Simulation summary

Ga3AlIn2N6 [P31m], +3% uniaxial strain along [1-100] by mBJ => electron effective mass 0.22 electron masses
monoclinic Ga₆TeSe₂S₃ [Cm] by PBE+D3(BJ) => electron effective mass 0.16 electron masses
tetragonal copper aluminum telluride [I4̄2d] by PBE => volume 28.1 Å³ per atom
2H-germanium, -2.25% [112̄0] uniaxial strain by GFN1-xTB (tight binding) => lowest optical phonon at the zone centre (negative if imaginary) 47.56 cm⁻¹
Fe2Pt3Ni3 [C2/m], -1% biaxial strain in the (001) plane by PBE => volume 13.0 Å³ per atom
trigonal K₂As₂SnS₆ [P3̄], [112̄0] axis strained by +1.5%, remaining dimensions unchanged by PBEsol => energy relative to the unstrained cell 1.094 meV/atom, uniaxial stress, positive in tension 1.061 GPa
InGaS2, sheet by HSE06@PBE (remark: doubtful) => electron affinity 4.11 eV
orthorhombic In₄Te₂SeS [Fmm2], (010) biaxial strain, ε = +1% by LDA => volume 28.1 Å³ per atom